PbPdF6 (space group R-3) / r²SCAN / B0 56 GPa